Computed values

DFT-LDA gives B2NP (P-6m2) a bulk modulus of 102 GPa.